Computed values

r2SCAN+rVV10 predicts that rhombohedral H5La2 (R-3m, rhombohedral) (wavelength: 633, thickness: 10) has a chroma C* of 4, a flat-surface absorptance averaged over the solar spectrum of 71 %, a daylight transmittance at a film thickness of 10 nm of 61 %, a bandwidth of hyperbolic dispersion of 0.17 eV and a ΔR between polarizations at 633 nm of 0 points.

DFT-r2SCAN gives Ca4Ga3Si5 (P-6m2) a chroma C* of 14, a L* of 64, an a* (+ red, − green) of -3, a colour coordinate b* of -14, a smallest principal plasma frequency ħω_p of 2.66 eV and a flat-surface absorptance averaged over the solar spectrum of 51 %.

DFT-PBEsol gives Ba3Ca4Pt (R-3m) (wavelength: 800, thickness: 10) a chroma C* of 5, a flat-surface absorptance averaged over the solar spectrum of 37 %, a daylight transmittance at a film thickness of 10 nm of 44 %, a bandwidth of hyperbolic dispersion of 0.00 eV and a ΔR between polarizations at 800 nm of 4 points.

DFT-r2SCAN predicts that hexagonal InY2 (P63/mmc, hexagonal) (wavelength: 633, thickness: 10) has a chroma C* of 5, a flat-surface absorptance averaged over the solar spectrum of 50 %, a daylight transmittance at a film thickness of 10 nm of 33 %, a bandwidth of hyperbolic dispersion of 0.00 eV and a ΔR between polarizations at 633 nm of 5 points.

r2SCAN+rVV10 predicts that monoclinic CY3 (C2/m, monoclinic) (wavelength: 633, thickness: 10) has a chroma C* of 3, a flat-surface absorptance averaged over the solar spectrum of 55 %, a daylight transmittance at a film thickness of 10 nm of 43 %, a bandwidth of hyperbolic dispersion of 0.00 eV, a ΔR between polarizations at 633 nm of 2 points and a mean absorption cross section per unit volume of a small sphere in water at wavelengths from 400 to 700 nm of 22.3 μm² per μm³.

DFT-r2SCAN predicts that W2BeB (Amm2) (wavelength: 633, thickness: 10) has a chroma C* of 2, a flat-surface absorptance averaged over the solar spectrum of 40 %, a visible light transmittance of a 10 nm thick film of 28 % and a bandwidth of hyperbolic dispersion of 0.00 eV.

DFT-PBEsol predicts that CaThB4C4 (P4/m) (wavelength: 532, thickness: 10) has a chroma C* of 2, a flat-surface absorptance averaged over the solar spectrum of 60 %, a daylight transmittance at a film thickness of 10 nm of 57 %, a bandwidth of hyperbolic dispersion of 0.00 eV and a ΔR between polarizations at 532 nm of 12 points.

DFT-PBEsol predicts that cubic yttrium monotelluride (Pm-3m, cubic) (wavelength: 532, thickness: 10) has a chroma C* of 3, a flat-surface absorptance averaged over the solar spectrum of 60 %, a visible light transmittance of a 10 nm thick film of 43 % and a bandwidth of hyperbolic dispersion of 0.00 eV.

DFT-PBE gives orthorhombic LiMgPd (Pnma, orthorhombic) (wavelength: 633, thickness: 10) a chroma C* of 10, a flat-surface absorptance averaged over the solar spectrum of 24 %, a daylight transmittance at a film thickness of 10 nm of 46 %, a bandwidth of hyperbolic dispersion of 0.00 eV and a ΔR between polarizations at 633 nm of 6 points.

DFT-PBE gives YAl4B (P6/mmm) (wavelength: 250, thickness: 10) a chroma C* of 4, a flat-surface absorptance averaged over the solar spectrum of 32 %, a daylight transmittance at a film thickness of 10 nm of 17 %, a bandwidth of hyperbolic dispersion of 0.00 eV and a ΔR between polarizations at 250 nm of 2 points.

DFT-r2SCAN gives Ba2Cd (I4/mmm) (wavelength: 633, thickness: 10) a chroma C* of 5, a flat-surface absorptance averaged over the solar spectrum of 43 %, a visible light transmittance of a 10 nm thick film of 48 % and a bandwidth of hyperbolic dispersion of 0.00 eV.

DFT-PBE gives MgAuIn (F-43m) (wavelength: 633, thickness: 10) a chroma C* of 24, a flat-surface absorptance averaged over the solar spectrum of 24 %, a daylight transmittance at a film thickness of 10 nm of 50 %, a bandwidth of hyperbolic dispersion of 0.00 eV and a ΔR between polarizations at 633 nm of 0 points.